With HSE03, we obtain for orthorhombic TaCo2O4 (Imma, No. 74) a largest atomic spin magnetic moment of 2.461 Bohr magnetons. With DFT-r2SCAN, we obtain for Cu2FeSnS4 (Fmm2) a largest atomic spin magnetic moment of 3.237 Bohr magnetons. Calculations on orthorhombic GaCoZnO4 (Imma, No. 74) with PBE+U yield a largest atomic spin magnetic moment of 0.000 Bohr magnetons. Calculations on hexagonal Zn6Ni6Lu (P6/mmm, No. 191) with DFT-PBE yield a largest atomic spin magnetic moment of 0.000 Bohr magnetons. Calculations on orthorhombic SnCr2O6 (Aea2, No. 41) with DFT-r2SCAN yield a largest atomic spin magnetic moment of 2.230 Bohr magnetons. With LDA+U, we obtain for a 2D sheet of VOBr a largest atomic spin magnetic moment of 1.848 Bohr magnetons. With PBE+U, we obtain for orthorhombic TaVO4 (Cmc21, No. 36) a largest atomic spin magnetic moment of 1.857 Bohr magnetons. Calculations on rhombohedral FeBi2LaO6 (R3, No. 146) (under 5 GPa) with PBE0 yield a largest atomic spin magnetic moment of 4.186 Bohr magnetons. With DFT (LDA), we obtain for tetragonal CoCuMg14O16 (P4/mmm, No. 123) a largest atomic spin magnetic moment of 0.263 Bohr magnetons. Calculations on monoclinic FeCl2 (C2/m, No. 12) (in the unit cell of MnCl2) with optB86b-vdW yield a largest atomic spin magnetic moment of 3.499 Bohr magnetons. As measured, unstrained FeCl2 (hexagonal, R-3m) has an ordered moment of 4.4 μB (for Fe, neutron diffraction). With DFT-r2SCAN, we obtain for cubic Cr4InAuS8 (F-43m, No. 216) (ferromagnetically ordered) a largest atomic spin magnetic moment of 2.720 Bohr magnetons. With HSEsol, we obtain for hexagonal MnTe (P63/mmc, No. 194) (under 4 GPa) a largest atomic spin magnetic moment of 3.488 Bohr magnetons. When MnTe (NiAs type, P63/mmc) at ambient pressure is measured, the ordered moment is 5 μB (for Mn). With DFT-PBEsol, we obtain for trigonal CoMgO2 (P3m1, No. 156) (remark: not the ground state) a largest atomic spin magnetic moment of 2.505 Bohr magnetons. With PBE+U, we obtain for tetragonal VCr2Sr5O10 (I4mm, No. 107) a largest atomic spin magnetic moment of 2.820 Bohr magnetons. With PBE+U, we obtain for monoclinic NiSrBaO3 (C2/c, No. 15) a largest atomic spin magnetic moment of 1.700 Bohr magnetons. With DFT-PBEsol, we obtain for cubic VCl (Fm-3m, No. 225) (remark: not the ground state) a largest atomic spin magnetic moment of 2.825 Bohr magnetons.